First-principles data

HSE gives missing oxygen atom in a low-density amorphous InGaZnO4 network of 5.24 g/cm³ (independent structural model 3 with 168 atoms) (remark: a learned potential made the glass; not checked against measurements; the RPA puts such levels lower in energy; corrected for the glass's own relaxation) an E_CBM − ε(+2/0), each charge state in its own ground-state site of -0.16 eV.